Formula & Symmetry & System & Method & Remark & Result & experimental value \\
\hline
monoclinic Ca$_{2}$IN$_{2}$ & C2/c & - & DFT-r2SCAN & - & V/N 20.1 Å3/atom & - \\
CoAl6Si2 & P31m & neutral Al-on-Si antisite, 27-atom cell, from the pure elements & PET-MAD-S 1.6 (machine-learned potential) & - & energy of formation 0.35 eV & - \\
Mg2CdS2Se & Cmc21 & Sb substituting for Mg, 1 in 12 & DFT-r2SCAN & - & calculated highest occupied to lowest unoccupied eigenvalue gap 0.803 eV & - \\
Si11C & P-4m2 & neutral C vacancy, 48-atom cell & DFT-r2SCAN & - & density of states within about 0.4 eV of the Fermi energy 0.068 states/eV per atom & - \\
InAl3P2As2 & Cm & (010) surface, 10.0 Å film & N12-SX & - & electron affinity 4.18 eV & - \\
(110)-oriented tetragonal Ru$_{3}$V$_{2}$Zr surface & P4/mmm & 4.2 Å slab & DFT-r2SCAN & - & workfunction 4.33 eV & - \\
(100)-oriented orthorhombic GePtU surface & Imm2 & 4.3 Å slab & DFT-r2SCAN & doubtful: it includes the strain energy of another functional's geometry & surface energy σ 1.42 J m-2 & - \\
Ti4MoIr3 & I4/mmm & - & r²SCAN+SOC & - & density of states within about 0.4 eV of the Fermi energy 0.561 states/eV per atom & - \\
(101)-oriented tetragonal Co$_{4}$FeGa$_{5}$ surface & P4/mmm & 11.1 Å slab & DFT-PBEsol & - & net magnetic moment μ 0.23 μB per atom & - \\
Y4CoCuS2 & Pm & - & PBEsol+DMFT & - & calculated VBM–CBM gap 0.00 eV & - \\
monoclinic BrFSn & P2$_{1}$/m & oxygen substitutional on fluorine (O$_\text{F}$), substituted fraction x = 1/12 & vdW-DF2 & doubtful: it includes the strain energy of another functional's geometry & substitution energy 2.38 eV & - \\
BiInMgSn & - & (110) surface slab, thickness ≈ 7 Å, indices referred to the ordered cell, Tl substituted for the outermost In & HSE03 & - & calculated VBM–CBM gap 0.00 eV & - \\
tetragonal Al$_{2}$FeIr$_{2}$PdTi$_{2}$ & P$\bar{4}$m2 & neutral titanium-on-iridium antisite defect (Ti$_\text{Ir}$) (14-fold site), 32-atom cell, chemical potentials of the pure elements & mBEEF & doubtful: it includes the strain energy of another functional's geometry & energy of formation 1.78 eV & - \\
(001)-oriented orthorhombic ScTi$_{3}$ surface & Cmcm & 7.0 Å slab & TM & - & workfunction 4.16 eV & - \\
(100)-oriented tetragonal Al$_{2}$Au$_{2}$Y surface & I4/mmm & 4.1 Å slab & DFT-PBEsol & - & surface energy σ 1.46 J m-2 & - \\
Ga5Al3PAs7 & P1 & Bi substituting for As (site 6 of 7), 1 in 14 & DFT-PBEsol & - & substitution energy 1.45 eV & - \\
Cs2MgSn & Cmcm & - & DFT-r2SCAN & - & formation enthalpy -0.25 eV/atom & - \\
Ga2Si2O7 & C2/m & neutral H interstitial, 33-atom cell & DFT-r2SCAN & - & maximum change in position of a host atom 0.892 Å & - \\
(11$\bar{2}$0)-oriented hexagonal BaSiZn surface & P6$_{3}$/mmc & 6.4 Å slab & DFT-HSE06 & doubtful: it includes the strain energy of another functional's geometry & surface energy σ 0.84 J m-2 & - \\
monoclinic Cs$_{4}$Fe$_{2}$O$_{5}$ & C2/c & neutral oxygen vacancy defect (Vac$_\text{O}$) (site 2 of 3), 44-site supercell & r²SCAN+rVV10 & not the ground state & total spin moment per cell 38 μ_B; maximum local spin moment 3.728 μ_B & - \\
trigonal Au$_{3}$C$_{6}$KN$_{6}$Ni & P312 & neutral hydrogen interstitial (H$_\text{i}$), 34-site supercell & DFT-r2SCAN & doubtful: the moment doesn't fit the electron count, so bands are partly filled on this k-mesh & total spin moment per cell 3.108 μ_B; maximum local spin moment 1.696 μ_B & - \\
SrO & P42/mnm & - & DFT-r2SCAN & doubtful: two programs disagree under PBEsol & formation enthalpy -2.82 eV/atom & SrO (Fm-3m): formation enthalpy = -592 kJ/mol (298 K) \\
(100)-oriented monoclinic Fe$_{3}$Mn$_{2}$Ni$_{2}$ surface & C2/m & 9.9 Å slab & SCAN+rVV10 & not the ground state & density of states within about 0.2 eV of the Fermi energy 0.954 states/eV per atom; spin polarization around the Fermi energy -32.02 %; maximum local spin moment 3.255 μ_B & - \\
trigonal PbSeTeZn & P3m1 & two-dimensional (2D) nanosheet, layer count 3 & DFT (LDA) & doubtful & ionization energy 5.28 eV & - \\